Simulation summary

formula & case & theory & remark & ground-state spin multiplicity \\
\hline
gaseous V(NHtBu)4 & - & ωB97M-V//PBE0-D3(BJ) & - & 2 \\
gaseous CoCp(CO)⁺ & cation of: carbonyl(cyclopentadienyl)cobalt & ωB97M-V//ωB97X-D3(BJ) & a ground state's spin is unsure & 4 \\
gaseous AgO⁻ & anion of: silver monoxide & ωB97M-V//ωB97X-D3(BJ) & - & 3 \\
gaseous Mo(CO)2(N2)⁻ & anion of: dicarbonyl(dinitrogen)molybdenum & ωB97M-V//ωB97X-D3(BJ) & - & 2 \\
gaseous RhCp(CO)2 & - & ωB97M-V//PBE0-D3(BJ) & - & 1 \\
gaseous Ir(acac)(CO)2 & acac: acetylacetonate & ωB97M-V//PBE0-D3(BJ) & - & 1 \\
gaseous PtMe(cod)⁺ & cation of: (1,5-cyclooctadiene)(methyl)platinum & ωB97M-V//ωB97X-D3(BJ) & - & 1 \\
gaseous Mo(NH2)Cl4 & - & ωB97M-V//ωB97X-D3(BJ) & - & 2 \\
gaseous Ta(O)H2⁻ & anion of: dihydridooxotantalum & ωB97M-V//ωB97X-D3(BJ) & a ground state's spin is unsure; spin-contaminated & 1 \\
gaseous MoCl2Br2 & name: dibromodichloromolybdenum & ωB97M-V//ωB97X-D3(BJ) & - & 3 \\
gaseous MoCl(PMe3)2⁺ & cation of: chlorobis(trimethylphosphine)molybdenum & ωB97M-V//ωB97X-D3(BJ) & - & 5 \\
gaseous RuF(NH2) & name: amidofluororuthenium & ωB97M-V//ωB97X-D3(BJ) & - & 5 \\